First-principles data

amorphous In-Ga oxide (In:Ga = 2:1), O atom (bonded to 2 In and 1 Ga; 2.37 Å from the defect) at an O vacancy (charge +2; the missing O was bonded to 4 In; nearest metals In at 1.8 Å, In at 2.3 Å, In at 2.5 Å, In at 2.8 Å and Ga at 3.5 Å)
functional: r2SCAN meta-GGA
remark: such values missed their lab check; a learned potential made the glass; includes a lasting rearrangement of the glass
nuclear quadrupole coupling constant C_Q of ¹⁷O: -5.22 MHz
quadrupole asymmetry parameter η: 0.81

non-crystalline In-Zn oxide of metal composition In:Zn = 1:2, O atom (bonded to 2 In and 2 Zn; to 2 In and 3 Zn without the defect; 3.41 Å from the defect) at an O vacancy holding two H (charge 0; as two H on metals; the missing O was bonded to 2 In and 2 Zn; nearest metals In at 2.1 Å, Zn at 2.2 Å, Zn at 2.4 Å, In at 2.8 Å and Zn at 3.0 Å)
functional: r2SCAN meta-GGA
remark: such values missed their lab check; a learned potential made the glass; includes a lasting rearrangement of the glass
nuclear quadrupole coupling constant C_Q of ¹⁷O: 1.71 MHz
quadrupole asymmetry parameter η: 0.37

amorphous InGaZnO_x (In/Ga/Zn molar ratio 2/1/3), O atom (bonded to 2 In and 2 Zn; 2.84 Å from the defect) at an O vacancy holding one H (charge -1; as H on metal; the missing O was bonded to 1 Ga and 3 Zn; nearest metals Ga at 1.8 Å, Zn at 1.9 Å, Zn at 2.5 Å, Zn at 2.9 Å and Zn at 3.3 Å)
functional: LAK on r2SCAN geometries
remark: such values missed their lab check; a learned potential made the glass; it may ionize in a larger cell; metals trap two of the electrons, and in HSE06 such forms are almost never as stable as charge +1
nuclear quadrupole coupling constant C_Q of ¹⁷O: -2.24 MHz

amorphous InGaZnO_x (In/Ga/Zn molar ratio 3/2/1), O atom (bonded to 3 In; 3.08 Å from the defect) at interstitial H (charge -1; as a hydroxyl; nearest metals Ga at 2.4 Å, In at 2.5 Å, In at 2.8 Å, In at 3.0 Å and In at 3.6 Å)
functional: HSE06 on r2SCAN geometries
remark: such values missed their lab check; a learned potential made the glass; it may ionize in a larger cell; metals trap two of the electrons, and in HSE06 such forms are almost never as stable as charge +1
nuclear quadrupole coupling constant C_Q of ¹⁷O: 4.70 MHz

a-InGaZnO4 at a low density of 4.75 g/cm³, O atom (bonded to 1 Ga and 2 Zn; 3.96 Å from the defect) at an O vacancy with one H 4.1 Å away (charge +1; as H on metal; the missing O was bonded to 2 Ga and 1 Zn; the metals nearest to the vacant site are Zn at 2.0 Å, Ga at 2.5 Å, Ga at 3.3 Å, In at 3.6 Å and In at 3.7 Å)
functional: LAK on r2SCAN geometries
remark: such values missed their lab check; a learned potential made the glass; includes a lasting rearrangement of the glass
nuclear quadrupole coupling constant C_Q of ¹⁷O: 4.51 MHz

non-crystalline Ga-Zn oxide of metal composition Ga:Zn = 5:1, O atom (bonded to 2 Ga and 2 Zn at 1.91 to 2.12 Å), pristine, quenched model 4
functional: HSE06 on r2SCAN geometries
remark: such values missed their lab check; a learned potential made the glass
nuclear quadrupole coupling constant C_Q of ¹⁷O: -2.43 MHz

amorphous form of Ga2O3, O atom (bonded to 3 Ga; 2.85 Å from the defect) at interstitial H (charge -1; as a hydroxyl; nearest metals Ga at 2.4 Å, Ga at 2.5 Å, Ga at 2.7 Å, Ga at 3.3 Å and Ga at 3.3 Å)
functional: r2SCAN meta-GGA
remark: such values missed their lab check; a learned potential made the glass; metals trap two of the electrons; includes a lasting rearrangement of the glass
nuclear quadrupole coupling constant C_Q of ¹⁷O: 6.34 MHz
quadrupole asymmetry parameter η: 0.11

non-crystalline In-Zn oxide of metal composition In:Zn = 1:5, O atom (bonded to 2 In and 2 Zn; 3.39 Å from the defect) at an O vacancy (charge +2; the missing O was bonded to 2 In and 2 Zn; nearest metals In at 2.4 Å, In at 2.5 Å, Zn at 2.6 Å, Zn at 2.6 Å and Zn at 3.4 Å)
functional: LAK on r2SCAN geometries
remark: such values missed their lab check; a learned potential made the glass
nuclear quadrupole coupling constant C_Q of ¹⁷O: 3.94 MHz

non-crystalline In-Ga oxide of metal composition In:Ga = 1:5, O atom (bonded to 3 Ga; 3.25 Å from the defect) at an O vacancy with one H 2.2 Å away (charge -1; as H on metal; the missing O was bonded to 3 Ga; the metals nearest to the vacant site are Ga at 1.5 Å, Ga at 1.6 Å, Ga at 2.2 Å, In at 3.2 Å and Ga at 3.4 Å)
functional: HSE06 on r2SCAN geometries
remark: such values missed their lab check; a learned potential made the glass; metals trap two of the electrons, and in HSE06 such forms are almost never as stable as charge +1
nuclear quadrupole coupling constant C_Q of ¹⁷O: 4.60 MHz

non-crystalline In-Zn oxide of metal composition In:Zn = 2:1, O atom (bonded to 3 In and 1 Zn; 2.83 Å from the defect) at interstitial H (charge -1; as H on metal; nearest metals In at 1.9 Å, In at 2.0 Å, Zn at 2.5 Å, Zn at 2.8 Å and In at 3.0 Å)
functional: r2SCAN meta-GGA
remark: such values missed their lab check; a learned potential made the glass; usually not the lowest form at this charge
nuclear quadrupole coupling constant C_Q of ¹⁷O: -1.11 MHz
quadrupole asymmetry parameter η: 0.84

non-crystalline In-Ga oxide of metal composition In:Ga = 1:1, O atom (bonded to 1 In and 2 Ga; 3.70 Å from the defect) at an O vacancy holding two H (charge +2; as one H on metal and a hydroxyl; the missing O was bonded to 3 In and 1 Ga; nearest metals In at 2.0 Å, In at 2.2 Å, Ga at 2.4 Å, In at 2.8 Å and In at 3.8 Å)
functional: LAK on r2SCAN geometries
remark: such values missed their lab check; a learned potential made the glass
nuclear quadrupole coupling constant C_Q of ¹⁷O: 3.76 MHz

non-crystalline In-Ga oxide of metal composition In:Ga = 3:1, O atom (bonded to 4 In; 2.28 Å from the defect) at interstitial H (charge -1; as H on metal; nearest metals In at 1.7 Å, In at 2.0 Å, In at 3.0 Å, In at 3.3 Å and In at 3.4 Å)
functional: LAK on r2SCAN geometries
remark: such values missed their lab check; a learned potential made the glass; usually not the lowest form at this charge
nuclear quadrupole coupling constant C_Q of ¹⁷O: -1.99 MHz

amorphous InGaZnO_x (In/Ga/Zn molar ratio 2/3/1), O atom (bonded to 3 In and 1 Ga; 3.65 Å from the defect) at interstitial H (charge -1; as a hydroxyl; nearest metals Ga at 2.3 Å, Ga at 2.3 Å, Ga at 2.7 Å, In at 2.8 Å and In at 2.9 Å)
functional: r2SCAN meta-GGA
remark: such values missed their lab check; a learned potential made the glass; metals trap two of the electrons, and in HSE06 such forms are almost never as stable as charge +1
nuclear quadrupole coupling constant C_Q of ¹⁷O: 2.41 MHz
quadrupole asymmetry parameter η: 0.52

amorphous form of In2O3, O atom (neighbours In at 2.08 Å (which has 5 O), In at 2.13 Å (5 O), In at 2.15 Å (6 O), In at 2.46 Å (6 O); 3.92 Å from the defect) at interstitial H (charge -1; as H on metal; nearest metals In at 2.1 Å, In at 2.2 Å, In at 2.4 Å, In at 2.5 Å and In at 3.2 Å)
functional: r2SCAN meta-GGA
remark: such values missed their lab check; a learned potential made the glass; usually not the lowest form at this charge; includes a lasting rearrangement of the glass
nuclear quadrupole coupling constant C_Q of ¹⁷O: 3.14 MHz
quadrupole asymmetry parameter η: 0.53

amorphous InGaZnO_x (In/Ga/Zn molar ratio 1/4/1), O atom (of a hydroxyl; neighbours Ga at 1.97 Å (which has 5 O), In at 2.15 Å (6 O), Zn at 2.21 Å (5 O); H at 0.997 Å; 1.0 Å from the defect) at interstitial H (charge +1; as a hydroxyl; nearest metals Zn at 2.5 Å, Ga at 2.6 Å, In at 2.6 Å, Ga at 2.8 Å and Ga at 2.8 Å)
functional: LAK on r2SCAN geometries
remark: such values missed their lab check; a learned potential made the glass; includes a lasting rearrangement of the glass
nuclear quadrupole coupling constant C_Q of ¹⁷O: -5.15 MHz
quadrupole asymmetry parameter η: 0.74

amorphous InGaZnO_x (In/Ga/Zn molar ratio 1/2/1), O atom (bonded to 2 Ga and 1 Zn; 3.90 Å from the defect) at an O vacancy holding two H (charge +2; as one H on metal and a hydroxyl; the missing O was bonded to 2 In, 1 Ga and 1 Zn; nearest metals Zn at 2.0 Å, In at 2.2 Å, In at 2.3 Å, Ga at 2.5 Å and In at 3.4 Å)
functional: HSE06 on r2SCAN geometries
remark: such values missed their lab check; a learned potential made the glass
nuclear quadrupole coupling constant C_Q of ¹⁷O: 5.18 MHz

non-crystalline In-Zn oxide of metal composition In:Zn = 1:3, O atom (bonded to 4 Zn; 3.39 Å from the defect) at an O vacancy (charge +2; the missing O was bonded to 1 In and 3 Zn; nearest metals Zn at 2.2 Å, Zn at 2.2 Å, In at 2.6 Å, Zn at 2.6 Å and Zn at 3.5 Å)
functional: r2SCAN meta-GGA
remark: such values missed their lab check; a learned potential made the glass
nuclear quadrupole coupling constant C_Q of ¹⁷O: 3.60 MHz
quadrupole asymmetry parameter η: 0.54

amorphous InGaZnO_x (In/Ga/Zn molar ratio 1/3/6), O atom (bonded to 2 Ga and 1 Zn; to 1 In, 2 Ga and 1 Zn without the defect; 3.20 Å from the defect) at an O vacancy with one H 2.4 Å away (charge -1; as H on metal; the missing O was bonded to 2 In, 1 Ga and 1 Zn; the metals nearest to the vacant site are In at 1.7 Å, Ga at 1.9 Å, Zn at 2.3 Å, In at 2.6 Å and Zn at 3.4 Å)
functional: LAK on r2SCAN geometries
remark: such values missed their lab check; a learned potential made the glass; it may ionize in a larger cell; metals trap two of the electrons, and in HSE06 such forms are almost never as stable as charge +1
nuclear quadrupole coupling constant C_Q of ¹⁷O: 4.07 MHz

non-crystalline In-Ga oxide of metal composition In:Ga = 1:2, O atom (bonded to 1 In and 2 Ga; 3.45 Å from the defect) at an O vacancy (charge 0; the missing O was bonded to 1 In and 2 Ga; nearest metals In at 1.6 Å, Ga at 1.7 Å, Ga at 2.4 Å, Ga at 3.2 Å and Ga at 3.7 Å)
functional: r2SCAN meta-GGA
remark: such values missed their lab check; a learned potential made the glass
nuclear quadrupole coupling constant C_Q of ¹⁷O: 5.37 MHz
quadrupole asymmetry parameter η: 0.18

non-crystalline Ga-Zn oxide of metal composition Ga:Zn = 1:1, O atom (bonded to 2 Ga and 1 Zn at 1.81 to 1.97 Å), pristine, quenched model 4
functional: r2SCAN meta-GGA
remark: such values missed their lab check; a learned potential made the glass
nuclear quadrupole coupling constant C_Q of ¹⁷O: 4.96 MHz
quadrupole asymmetry parameter η: 0.74

amorphous InGaZnO_x (In/Ga/Zn molar ratio 3/1/1), O atom (bonded to 3 In and 1 Zn; 3.77 Å from the defect) at an O vacancy holding one H (charge +1; as H on metal; the missing O was bonded to 2 In and 2 Zn; nearest metals Zn at 1.9 Å, Zn at 1.9 Å, In at 2.1 Å, In at 2.5 Å and Zn at 3.7 Å)
functional: LAK on r2SCAN geometries
remark: such values missed their lab check; a learned potential made the glass
nuclear quadrupole coupling constant C_Q of ¹⁷O: -1.49 MHz

amorphous InGaZnO_x (In/Ga/Zn molar ratio 4/1/1), O atom (bonded to 3 In and 1 Zn at 2.06 to 2.22 Å), pristine, quenched model 5
functional: r2SCAN meta-GGA
remark: such values missed their lab check; a learned potential made the glass
nuclear quadrupole coupling constant C_Q of ¹⁷O: 2.70 MHz
quadrupole asymmetry parameter η: 0.79

amorphous InGaZnO_x (In/Ga/Zn molar ratio 1/3/2), O atom (bonded to 1 In, 2 Ga and 1 Zn; 2.82 Å from the defect) at interstitial H (charge -1; as a hydroxyl; nearest metals Ga at 2.3 Å, Zn at 2.5 Å, Zn at 3.0 Å, In at 3.2 Å and Zn at 3.4 Å)
functional: LAK on r2SCAN geometries
remark: such values missed their lab check; a learned potential made the glass; metals trap two of the electrons, and in HSE06 such forms are almost never as stable as charge +1; the sign means little, as η is near 1
nuclear quadrupole coupling constant C_Q of ¹⁷O: -3.04 MHz

amorphous InGaZnO_x (In/Ga/Zn molar ratio 2/1/2), O atom (bonded to 1 In and 3 Zn; 2.87 Å from the defect) at interstitial H (charge -1; as H on metal; nearest metals Ga at 1.7 Å, In at 1.8 Å, Zn at 3.0 Å, In at 3.0 Å and Zn at 3.1 Å)
functional: LAK on r2SCAN geometries
remark: such values missed their lab check; a learned potential made the glass; usually not the lowest form at this charge; includes a lasting rearrangement of the glass
nuclear quadrupole coupling constant C_Q of ¹⁷O: -0.91 MHz

amorphous Ga-Zn oxide (Ga:Zn = 2:1), O atom (bonded to 2 Ga and 1 Zn; 2.59 Å from the defect) at an O vacancy with one H 2.5 Å away (charge -1; as H on metal; the missing O was bonded to 2 Ga and 2 Zn; the metals nearest to the vacant site are Zn at 1.6 Å, Ga at 2.1 Å, Ga at 2.2 Å, Zn at 2.4 Å and Ga at 3.6 Å)
functional: LAK on r2SCAN geometries
remark: such values missed their lab check; a learned potential made the glass; metals trap two of the electrons
nuclear quadrupole coupling constant C_Q of ¹⁷O: 4.77 MHz

amorphous Ga-Zn oxide (Ga:Zn = 1:5), O atom (bonded to 4 Zn; 2.41 Å from the defect) at an O vacancy (charge 0; the missing O was bonded to 1 Ga and 3 Zn; nearest metals Ga at 1.5 Å, Zn at 1.6 Å, Zn at 2.7 Å, Zn at 2.8 Å and Zn at 3.1 Å)
functional: HSE06 on r2SCAN geometries
remark: such values missed their lab check; a learned potential made the glass
nuclear quadrupole coupling constant C_Q of ¹⁷O: -3.30 MHz

non-crystalline In-Zn oxide of metal composition In:Zn = 1:1, O atom (bonded to 3 In and 1 Zn; 2.97 Å from the defect) at interstitial H (charge +1; as a hydroxyl; nearest metals In at 2.6 Å, In at 2.7 Å, In at 2.7 Å, In at 2.8 Å and In at 2.9 Å)
functional: LAK on r2SCAN geometries
remark: such values missed their lab check; a learned potential made the glass
nuclear quadrupole coupling constant C_Q of ¹⁷O: 1.77 MHz

amorphous In-Ga-Zn oxide (In:Ga:Zn = 1:1:4), O atom (bonded to 1 In, 1 Ga and 1 Zn at 1.83 to 2.09 Å), defect-free, quenched sample 6
functional: r2SCAN meta-GGA
remark: such values missed their lab check; a learned potential made the glass
nuclear quadrupole coupling constant C_Q of ¹⁷O: 5.44 MHz
quadrupole asymmetry parameter η: 0.43

amorphous InGaZnO_x (In/Ga/Zn molar ratio 5/1/6), O atom (bonded to 1 In and 3 Zn; 3.98 Å from the defect) at an O vacancy holding one H (charge -1; as H on metal; the missing O was bonded to 4 Zn; nearest metals Zn at 1.8 Å, Zn at 1.9 Å, Zn at 2.1 Å, Zn at 2.1 Å and Ga at 3.5 Å)
functional: HSE06 on r2SCAN geometries
remark: such values missed their lab check; a learned potential made the glass; it may ionize in a larger cell; metals trap two of the electrons, and in HSE06 such forms are almost never as stable as charge +1; the sign means little, as η is near 1
nuclear quadrupole coupling constant C_Q of ¹⁷O: 2.52 MHz

non-crystalline Ga-Zn oxide of metal composition Ga:Zn = 1:2, O atom (bonded to 2 Ga and 1 Zn; 3.29 Å from the defect) at an O vacancy (charge +2; the missing O was bonded to 1 Ga and 2 Zn; nearest metals Zn at 1.8 Å, Ga at 1.9 Å, Zn at 2.2 Å, Ga at 3.1 Å and Zn at 3.4 Å)
functional: HSE06 on r2SCAN geometries
remark: such values missed their lab check; a learned potential made the glass; includes a lasting rearrangement of the glass
nuclear quadrupole coupling constant C_Q of ¹⁷O: 5.52 MHz

amorphous InGaZnO_x (In/Ga/Zn molar ratio 3/1/2), O atom (bonded to 1 In and 2 Ga; 2.67 Å from the defect) at an O vacancy holding two H (charge 0; as two H on metals; the missing O was bonded to 1 In and 2 Zn; nearest metals Zn at 2.0 Å, In at 2.0 Å, Zn at 2.3 Å, In at 3.2 Å and Ga at 3.5 Å)
functional: HSE06 on r2SCAN geometries
remark: such values missed their lab check; a learned potential made the glass
nuclear quadrupole coupling constant C_Q of ¹⁷O: 5.36 MHz